At the PBEsol level, Mo3Ir (space group Pm-3n) shows an average volume per atom of 15.0 Å³/atom. According to PET-OMat-S (machine-learned potential), ZnCu4NiSe8 (space group R3m) has an average volume per atom of 19.6 Å³/atom. According to r2SCAN, Au3Ge2 (space group #2) has an average volume per atom of 18.9 Å³/atom. According to r2SCAN+D3(BJ), Nb6Si3S3Te2Se (space group P31m) has an average volume per atom of 20.4 Å³/atom. At the r2SCAN level, PdAl4Si (space group #166) shows an average volume per atom of 17.4 Å³/atom. According to MACE-MPA-0 (machine-learned potential), Mg2GeSnN4 (space group #82) has an average volume per atom of 13.3 Å³/atom. At the r2SCAN level, BaSrIr2O6 (space group #156) shows an average volume per atom of 14.5 Å³/atom. At the PBEsol level, Ce3YAg8In4 (space group #221) shows an average volume per atom of 21.1 Å³/atom. According to PET-OMat-S (machine-learned potential), LiZrRhPb (space group #216) has an average volume per atom of 17.7 Å³/atom. According to GAM, KAuC2 (space group #12) has an average volume per atom of 24.6 Å³/atom. At the PBEsol level, Pt8CoAuZn6 (space group Cmmm) (remark: doubtful: it relaxed to a cell whose proportions differ from the given one's by over 8%) shows an average volume per atom of 14.2 Å³/atom. At the PET-MAD-S 1.6 (machine-learned potential) level, Ba3SrCa2Mg2 (space group #71) shows an average volume per atom of 46.7 Å³/atom.